DFT results

Task: estimate the MS1 result for MoSi2-type Cr₂Al.
Answer: DOS within ~0.4 eV of EF 0.657 states/eV per atom

Task: estimate the r2SCAN result for Co substituting for Cr (14-fold site) in V4MoCr3 (space group Pmmm) (1 in 12).
Answer: DOS within ~0.4 eV of EF 0.833 states/eV per atom

Q: What does r2SCAN give for Gd_Hf (8-fold site) in hexagonal Hf₅Si₃ (space group No. 193) (1 of 20 replaced)?
A: The DOS within ~0.4 eV of EF is 0.455 states/eV per atom, the spin polarization around the Fermi energy is -0.34 %, the M_tot per cell is 7.197 μ_B and the largest atomic spin magnetic moment is 7.180 μ_B.

Q: What does PBEsol give for a neutral O interstitial in WMo (space group R3) (32-atom cell)?
A: The DOS within ~0.4 eV of EF is 0.596 states/eV per atom.

Task: estimate the vdW-DF3-opt1 result for neutral Va_In in orthorhombic Y₅InAl₂ (space group No. 69) (periodic cell with 32 atoms).
Answer: DOS within ~0.4 eV of EF 1.235 states/eV per atom

Q: What does LDA give for Mo_V in orthorhombic NbV₂C (space group No. 63) (1 of 12 replaced)?
A: The DOS within ~0.4 eV of EF is 0.510 states/eV per atom.

Task: estimate the r2SCAN result for tetragonal YbNi₄P₂ (space group No. 136) (remark: doubtful).
Answer: DOS within ~0.4 eV of EF 1.746 states/eV per atom

Task: estimate the HSE06 result for a neutral La-on-In antisite in La3Rh2CuIn3 (space group P31m) (27-atom cell).
Answer: DOS within ~0.4 eV of EF 0.507 states/eV per atom